{"formula": "Sr₂CuSn₃", "sg": "Fmmm", "xc": "DFT (r2SCAN)", "volume-normalised absorption cross-section of a small spherical particle in water over 400–700 nm [μm²/μm³]": 13, "volume-normalised absorption cross-section of a small spherical particle in water over 700–1350 nm [μm²/μm³]": 4.8}
{"formula": "KCdSb", "sg": "Pnma", "xc": "r²SCAN+rVV10", "computed direct band gap [eV]": 0.50, "computed E_g (with SOC) [eV]": 0.32}
{"formula": "NiAl₃", "sg": "P4₂/n", "xc": "DFT (r2SCAN)", "volume-normalised absorption cross-section of a small spherical particle in water over 400–700 nm [μm²/μm³]": 11, "volume-normalised absorption cross-section of a small spherical particle in water over 700–1350 nm [μm²/μm³]": 2.9}
{"formula": "La₁₀Sn₃Bi₃", "sg": "P6̄2m", "xc": "DFT (r2SCAN)", "magnetic moment on the tin atom [μ_B]": -0.08, "magnetic moment on the bismuth atom [μ_B]": -0.05}
{"formula": "Cu3Mn2F12·12H2O", "sg": "P-1", "xc": "r²SCAN+U", "magnetic moment [μB per atom]": 0.09}
{"formula": "SrLaZn2", "sg": "P4/mmm", "xc": "DFT (r2SCAN)", "magnetic moment on the lanthanum atom [μ_B]": 0.11}
{"formula": "NaLiSb₂S₄", "sg": "C2", "xc": "DFT (r2SCAN)", "electron mass parallel to the b-axis [m₀]": 0.28, "electron mass 3° off the a-axis [m₀]": 0.31, "m_e* at 3° from the ab-plane normal [m₀]": 7.9}
{"formula": "VGa12Al6", "sg": "R-3", "xc": "DFT (r2SCAN)", "optical dielectric constant (real part, 633 nm)": -19, "ε_2 at 633 nm": 40}